| formula | method | remark | result |
|---|---|---|---|
| GaAs₁₋ₓSbₓ (x = 0.875)–GaAs₁₋ₓSbₓ (x = 0.625) heterointerface (substrate: InP(001)) | HSE06 + SOC | - | conduction band offset (second layer relative to the first layer) -0.243 eV; valence band offset (first layer relative to the second layer) 0.231 eV; calculated bandgap of the first layer 0.659 eV; calculated bandgap of the second layer 0.648 eV |
| InAs₁₋ₓPₓ (x = 0.25)–InₓGa₁₋ₓAs (x = 0.875) heterointerface (substrate: InAs₀.₇₅P₀.₂₅(001)) | HSE06 + SOC | - | conduction band offset (second layer relative to the first layer) -0.117 eV; valence band offset (first layer relative to the second layer) -0.091 eV; calculated bandgap of the first layer 0.544 eV; calculated bandgap of the second layer 0.335 eV |
| GaN–InₓAl₁₋ₓN (x = 0.125) heterointerface (substrate: GaN(0001)) | HSE06 + SOC | - | conduction band offset (second layer relative to the first layer) 0.652 eV; calculated bandgap of the first layer 3.223 eV; calculated bandgap of the second layer 4.338 eV |
| In₀.₃₁₂₅Al₀.₆₈₇₅As₀.₃₇₅Sb₀.₆₂₅–InₓAl₁₋ₓAs (x = 0.875) heterointerface (substrate: GaSb(001)) | HSE06 + SOC | - | conduction band offset (second layer relative to the first layer) -1.018 eV; valence band offset (first layer relative to the second layer) 0.174 eV; calculated bandgap of the first layer 1.292 eV; calculated bandgap of the second layer 0.448 eV |
| In₀.₀₆₂₅Al₀.₉₃₇₅As₀.₇₅P₀.₂₅–AlₓGa₁₋ₓAs (x = 0.8125) heterointerface (substrate: Al₀.₈₁₂₅Ga₀.₁₈₇₅As(110)) | HSE06 + SOC | - | conduction band offset (second layer relative to the first layer) 0.141 eV; valence band offset (first layer relative to the second layer) -0.145 eV; calculated bandgap of the first layer 1.986 eV; calculated bandgap of the second layer 1.982 eV |
| Al₀.₉₃₇₅Ga₀.₀₆₂₅As₀.₃₁₂₅Sb₀.₆₈₇₅–GaAs₁₋ₓSbₓ (x = 0.625) heterointerface (substrate: GaAs₀.₃₇₅Sb₀.₆₂₅(001)) | HSE06 + SOC | - | conduction band offset (second layer relative to the first layer) -0.471 eV; valence band offset (first layer relative to the second layer) -0.319 eV; calculated bandgap of the first layer 1.407 eV; calculated bandgap of the second layer 0.616 eV |
| AlAs₁₋ₓPₓ (x = 0.5)–In₀.₅₆₂₅Ga₀.₄₃₇₅As₀.₃₇₅P₀.₆₂₅ heterointerface (substrate: GaAs(001)) | HSE06 + SOC | - | conduction band offset (second layer relative to the first layer) -0.001 eV; valence band offset (first layer relative to the second layer) -0.556 eV; calculated bandgap of the first layer 1.923 eV; calculated bandgap of the second layer 1.367 eV |
| AlₓGa₁₋ₓSb (x = 0.6875)–InₓGa₁₋ₓSb (x = 0.125) heterointerface (substrate: In₀.₃₁₂₅Ga₀.₆₈₇₅Sb(001)) | HSE06 + SOC | - | conduction band offset (second layer relative to the first layer) -0.646 eV; valence band offset (first layer relative to the second layer) -0.319 eV; calculated bandgap of the first layer 1.215 eV; calculated bandgap of the second layer 0.250 eV |
| GaN–AlₓGa₁₋ₓN (x = 0.125) heterointerface (substrate: ZnO(0001)) | HSE06 + SOC | - | conduction band offset (second layer relative to the first layer) 0.147 eV; calculated bandgap of the first layer 3.036 eV; calculated bandgap of the second layer 3.247 eV |
| Si₁₋ₓGeₓ (x = 0.65625)–Si₁₋ₓGeₓ (x = 0.40625) heterointerface (substrate: Si₀.₅Ge₀.₅(110)) | HSE06 + SOC | - | conduction band offset (second layer relative to the first layer) -0.110 eV; valence band offset (first layer relative to the second layer) 0.232 eV; calculated bandgap of the first layer 0.880 eV; calculated bandgap of the second layer 1.002 eV |
| In₀.₈₇₅Ga₀.₁₂₅As₀.₃₇₅Sb₀.₆₂₅–InAs₁₋ₓSbₓ (x = 0.5) heterointerface (substrate: InP₀.₃₁₂₅Sb₀.₆₈₇₅(001)) | HSE06 + SOC | a layer has next to no gap | conduction band offset (second layer relative to the first layer) 0.003 eV; valence band offset (first layer relative to the second layer) 0.074 eV; calculated bandgap of the first layer -0.035 eV; calculated bandgap of the second layer 0.042 eV |
| MgSe–HgₓCd₁₋ₓS (x = 0.1875) heterointerface (substrate: InP(001)) | HSE06 + SOC | - | conduction band offset (second layer relative to the first layer) -1.456 eV; valence band offset (first layer relative to the second layer) -0.341 eV; calculated bandgap of the first layer 3.524 eV; calculated bandgap of the second layer 1.727 eV |